DFT results

rev-vdW-DF2 run on loss of one H atom from adsorbed CH3C(CH2)NC(CH3)NCH(CH2)CH2 to the surface, forming CH2CH(CH2)NC(CH3)NC(CH2)CH2* and H*, on Al-terminated NiAl(100) finished: d(C–H) at the transition state for the bond being cleaved = 1.43 Å, magnitude of the imaginary frequency at the transition state in the rigid-slab approximation = 927 cm⁻¹, net adsorbate charge at the transition state from Bader analysis = -3.32 e, zero-point vibrational energy correction to the forward reaction barrier = -0.15 eV
DFT (PBEsol) run on α-cristobalite SiO2(101) with 4.9 single silanols per nm², band of the O-H stretch of weakly hydrogen-bonded OH bonded to Si (the lower in wavenumber of 2 such; one mode per cell) at the reacting site after the step O-SiMe3* + [AlMe2(OiPr)]2 → O-Al2Me3(OiPr)2* + SiMe4 (earlier: SiMe3(NMe2) binds at O-H and loses NMe2 as HNMe2), 1.6 nm² cell (remark: not checked against measurements; the product may have lower forms; rough, from few k-points) finished: in-plane IR intensity per cell (x + y) = 510 km/mol
HISS run on C on Si's site near the interface of SiO2 on the polar faces of 4H-SiC (model 3), 0.8 Å into the 4H-SiC from interface 1, the Si face, (0001), of 4H-SiC against SiO2, at a site bonded to 3 C + 1 O (remark: one site in one model; its rebonding leaves an atom further out short of a bond; the same calculation in HSE06 missed its lab check) finished: E_t − E_v (+2/0), 4H-SiC = 0.42 eV
RPBE run on nickel at the coincidence-lattice interface of rhodium (111) with the nitrogen-terminated (0001) face of WC-type TaN, Γ = 1/1.00 atoms/nm², 16:13 interface supercell, twisted by 13.9°, TaN lattice strained 1.5% and 1.5% (remark: not checked against measurements; an idealized interface, with no sites tried inside the TaN) finished: E_seg at the most favorable segregation site, relative to a substitutional site in bulk Rh (negative if bound) = -0.39 eV
DFT (r2SCAN) run on monoclinic HfO2 (P21/c), Lu on Hf's site next to interstitial F, charge -2 finished: mean net Bader charge of 2 oxygen atoms located 3.0 Å from the center of the defect (algebraically higher of 2 site types there) = -1.29 e, Q_O (Bader, single atom at r = 3.1 Å from the defect centre) = -1.36 e, Q_Hf (Bader, single atom at r = 3.2 Å from the defect centre) = 2.67 e, ⟨q_Bader⟩ over 2 O atoms at 3.3 Å from the defect centre = -1.35 e, Q_O (Bader, single atom at r = 3.5 Å from the defect centre) = -1.37 e, Q_O (Bader, single atom at r = 3.6 Å from the defect centre) = -1.35 e
ωB97X-D3(BJ) run on transition state of the gas-phase protolysis PtH2(MeCp)(CH3) + H2 → PtH3(MeCp) + CH4, singlet PES finished: r_Pt–C (breaking bond) = 2.24 Å, MBO(Pt–C) for the breaking bond = 0.58, breaking H-H bond distance = 1.04 Å, Mayer bond order for the hydrogen–hydrogen bond being cleaved = 0.37, bond-forming Pt···H distance = 1.68 Å, BO_Mayer(Pt–H) of the forming bond = 0.50
hybrid DFT (HSE06) run on N on Si's site with added H near the interface of pseudomorphic Si0.75Ge0.25 on Si(001), d_int = 7.2 Å (in Si, from interface #1) (remark: one site in one model; shallow levels aren't counted) finished: stable charge state across the Si0.75Ge0.25 band gap = 0.00 e
LAK on r2SCAN geometries run on gallium zinc oxide (amorphous, 1 Ga per 5 Zn), O atom (bonded to 4 Zn at 1.88 to 2.08 Å) (the higher in coupling of 2 such), defect-free, melt-quenched sample 4 (remark: such values missed their lab check; a learned potential made the glass) finished: ¹⁷O C_Q = 3.84 MHz